Calculated properties

rhombohedral ordered In0.25Ga0.75P (R3m), (0001) biaxial strain, ε = +3% by GFN1-xTB (tight binding) -> strain energy per atom 17.52 meV/atom, mean in-plane stress (negative in compression) 3.864 GPa